Within GGA-PBEsol, TaMo7 (Im-3m) is found to have a DOS near EF (about ±0.2 eV) of 0.598 states/eV per atom, a GH of 129.7 GPa, a Young's modulus E in the Hill approximation of 335.9 GPa, an elastic stiffness c11 of 496.2 GPa, an elastic stiffness c12 of 161.3 GPa and an elastic stiffness c44 of 109.2 GPa. Within optB86b-vdW, Nb₂Mo₂CN₂ (Imm2) is found to have a DOS near EF (about ±0.2 eV) of 0.452 states/eV per atom. NiSi₂P₃ (Imm2) (ε = +3% along [100], all other strain components zero) was studied in LDA, where its DOS near EF (about ±0.2 eV) equals 0.272 states/eV per atom and its uniaxial stress σ (positive in tension) equals 5.192 GPa. TaWS₂Se₂ (P3m1) was studied in LAK, where its DOS near EF (about ±0.2 eV) equals 0.404 states/eV per atom. Within r²SCAN, Ca2AgAl7 (P4mm) is found to have a DOS near EF (about ±0.2 eV) of 0.213 states/eV per atom. Ba₂LuWO₆ (C2/m) was studied in GGA-PBEsol, where its DOS near EF (about ±0.2 eV) equals 0.276 states/eV per atom, its GH equals 86.43 GPa, its Young's modulus E in the Hill approximation equals 219.7 GPa, its Poisson's ratio νH in the Hill approximation equals 0.271, its longitudinal wave speed cL in a polycrystal equals 5.675 km s⁻¹ and its transverse wave speed cT in a polycrystalline solid equals 3.181 km s⁻¹. Within HSE, BaAu₃Si (R3m) is found to have a DOS near EF (about ±0.2 eV) of 0.271 states/eV per atom. TaNi₅ (P6̄2m) (-3% uniaxial strain parallel to [0001]) was studied in HSE, where its DOS near EF (about ±0.2 eV) equals 0.459 states/eV per atom, its strain energy per atom equals 9.537 meV per atom and its uniaxial stress σ (positive in tension) equals -9.206 GPa.